Simulation summary

FeI2, sheet, +0.5% biaxial strain in its plane by MACE-MPA-0 (machine-learned potential) (remark: not the ground state) -> strain energy per atom 0.287 meV per atom, mean in-plane 2D stress (positive = tensile) 0.192 N/m
triclinic Se5S (#1), under uniaxial strain of +2% in the [001] direction, other dimensions fixed by r²SCAN+D3(BJ) -> ⟨dNN⟩ 2.307 Å, shortest center-to-vertex distance in the S coordination polyhedron 2.232 Å, largest S–ligand distance in the first coordination shell 2.238 Å
monoclinic AgPO2H2 (#12) by PBE+D3(BJ) -> formation energy from the elements -0.74 eV per atom
hexagonal CeIr5 (#191), under 5 GPa pressure by DFT-r2SCAN -> relative change in volume ΔV/V0 -1.857 %
rhombohedral BiAlO3 (#160), -1.5% biaxial strain parallel to (0001) by DFT-r2SCAN -> a 5.289 Å, unit-cell parameter c 6.744 Å, density 8.659 g/cc, ⟨dNN⟩ 1.933 Å, shortest center-to-vertex distance in the O coordination polyhedron 1.849 Å, strain along the (0001) plane normal 0.398 %; vs measured: unstrained BiAlO3 (perovskite, R3c): density = 8.201 g/cm³ (from unit-cell volume)
rhombohedral CsSr4 (#166) by rev-vdW-DF2 -> single-crystal elastic constant C33 21.49 GPa, single-crystal elastic constant C44 3.45 GPa, νH 0.257, longitudinal wave speed cL in a polycrystal 2.396 km/s, polycrystalline transverse sound velocity 1.371 km/s, Debye temperature from elastic constants 115.7 K
orthorhombic Al3As2Sb (#44), uniaxial [010] strain of +2% by DFT-PBEsol -> strain energy per atom 2.782 meV per atom, uniaxial stress (+ tensile, − compressive) 1.801 GPa
copper tungsten sulfide (Cu2WS4), two-dimensional structure, uniaxial strain εyy = +2%, y in-plane and ⊥ shortest lattice vector by DFT-PBEsol -> direction-averaged hole mass mh (harmonic mean) 0.556 mₑ, strain energy per atom 2.739 meV per atom, 2D uniaxial stress σ (positive in tension) 1.116 N/m
trigonal In2BAs3 (#156) by DFT-PBE -> volume per atom 24.3 Å³ per atom
trigonal ordered CdS0.75Se0.25 (#156) by DFT-PBE -> lowest zone-center optical phonon frequency (negative if imaginary) 30.79 1/cm
In2Ga2P3F3 (R3) by PET-MAD-S 1.6 (machine-learned potential) -> formation energy from the elements -1.00 eV per atom
trigonal ordered CuS0.75Se0.25 (#156) by DFT-PBE -> density of states within about 0.4 eV of the Fermi energy 0.819 states/eV per atom
orthorhombic Ta2ZrC3 (#71), at the lattice parameters of Ta2TiC3 by DFT (LDA) -> density of states within about 0.2 eV of the Fermi energy 0.274 states/eV per atom
monoclinic Zr2WAlN4 (#8) by PET-OMAD-S (machine-learned potential) (remark: without LO-TO splitting) -> top zone-centre optical mode 664 1/cm
InAl2BN4 (P3m1) by HSE06@PBE -> calculated direct gap Eg,dir 2.426 eV
defect chalcopyrite CdAl2Te4, +3% biaxial strain parallel to (001) by DFT (LDA) -> average electron effective mass 0.20 mₑ